Simulation summary

hydroxylated m-HfO2(-111) slab carrying 2.3 terminal OH and 2.3 bridging OH groups per square nanometre, reaction O-H* + AlMeCl2 → O-AlCl2* + CH4 (first ligand exchange), in-plane supercell area of 1.31 nm² by transition-state theory on r2SCAN+rVV10 (remark: this method missed its lab check on barriers; a barrierless path may exist) => decadic logarithm of the unimolecular rate constant (s⁻¹) for reaction of the adsorbed complex at 100 °C 3.4, decadic logarithm of the unimolecular rate constant (s⁻¹) for reaction of the adsorbed complex at 200 °C 5.3, decadic logarithm of the unimolecular rate constant (s⁻¹) for reaction of the adsorbed complex at 300 °C 6.6, decadic logarithm of the unimolecular rate constant (s⁻¹) for reaction of the adsorbed complex at 400 °C 7.5
reaction Ni(dmap)2(g) + 2 SiH(CH3)3(g) → Ni(s) + 2 Si(CH3)3(OCH(CH2N(CH3)2)(CH3))(g) + H2(g), dmap: 1-dimethylamino-2-propoxide by rev-vdW-DF2 (remark: this method missed its lab check, putting depositions too far uphill) => ΔEel for the reaction -2.34 eV, Gibbs free energy change at 200 °C for gaseous reactants and products each at 1 bar -2.48 eV, Gibbs free energy change at 300 °C for gaseous reactants and products each at 1 bar -2.51 eV, Gibbs free energy change at 400 °C for gaseous reactants and products each at 1 bar -2.54 eV
4H-carborundum, O_C-Ga_Si pair, charge-state-specific ground-state geometry by HSE06 (remark: not checked against measurements) => ΔE^f (q = +1, EF = Ev, hydrostatic, ΔV/V0 = -1.5%) 51 meV, ΔE^f (q = +1, EF = Ev, hydrostatic, ΔV/V0 = +1.5%) -52 meV, change in defect formation energy at -2% biaxial strain in the (001) plane for charge state +1, with the Fermi level at the VBM 179 meV, change in defect formation energy at +2% biaxial strain in the (001) plane for charge state +1, with the Fermi level at the VBM -28 meV, E_form(ε = -1%) − E_form(ε = 0), uniaxial σ ∥ [100], q = +1, EF = EV, lowest-energy orientation 86 meV, E_form(ε = +1%) − E_form(ε = 0), uniaxial σ ∥ [100], q = +1, EF = EV, lowest-energy orientation 12 meV
bilayer of SnSSe (Se-Sn-S from the bottom) on SnSSe (S-Sn-Se from the bottom) in AbC AbC stacking, sites labeled bottom to top, uppercase for anions and lowercase for cations by HSE06 on r2SCAN+rVV10 geometries (remark: not checked against measurements) => valence-band maximum (VBM) aligned to the vacuum above the slab (at a fraction 0.12 of the Γ→M line) -6.866 eV, projected weight of the highest-energy valence band state on layer 1 from the bottom 50 %, projected weight of the highest-energy valence band state on layer 2 from the bottom 50 %, CBM at M vs. vacuum (top surface) -5.232 eV, layer-projected weight of the conduction band minimum (CBM) on layer 1 from the bottom 50 %, layer-projected weight of the conduction band minimum (CBM) on layer 2 from the bottom 50 %
copper (Cu) in Fm-3m, No. 225, Si-Ti pair (Si on Cu's site and Ti on Cu's site), supercell size: 108 sites by PBEsol on rescaled r2SCAN geometries (remark: the same calculation in r2SCAN missed its lab check on indium's pairs in Cu and Ag) => maximum binding energy among the configurations examined (attraction positive) 0.059 eV
Ta2O5 (amorphous, 4.7 surface OH per nm²), Al atom (in C2H6AlO; bonded to O and C, and to 2 O of the surface) of the adsorbed product of the step O-AlEt2* + H2O → O-AlEt(OH)* + C2H6 (earlier: AlEt3 monomer binds at O-H and loses Et as C2H6), coverage = 0.79/nm2 by r2SCAN ΔSCF on r2SCAN+rVV10 geometries (remark: its lab check passed, but had no case like this; one small patch, and a learned potential made the glass; the surface is metastable, as it has a lower form; its calibration, in a metal, may not carry over; the product may have lower forms) => binding energy Eb of the aluminum 2p3/2 level with respect to the vacuum level of the surface without adsorbates (calibrated to one measured line) 77.39 eV
In–P bond cleavage in In(OH)2(H2O)-PH2 (a cluster model of InP) by HF in aqueous solution, 1 explicit waters added, 1 mol/L etchant, incoming group attaches to the metal first by ωB97M-V/C-PCM//B3LYP-D4 (remark: this method missed its lab check; the change with temperature is unreliable; the metal has fewer neighbors than in many solids, so may react far more easily than its film; the metal may hold too few waters; ωB97M-V's barriers on metals are below measured ones) => decadic logarithm of the Eyring–Polanyi rate per bond in s⁻¹ at 80 °C with etchant at 1 mol dm⁻³ -2.0
amorphous SiO2 film surface carrying 4.1 fluorine atoms per nm², ligand transfer F* + Zn(CH3)2 → CH3* + ZnF(CH3), which hands CH3 to a top Si atom (originally bonded to 3 O and 1 F), surface area of 1.45 nm² per cell by r2SCAN+rVV10 (remark: one patch of a glass that a learned potential made; the surface is metastable, as it has a lower form) => new C–Si bond length in the product 1.83 Å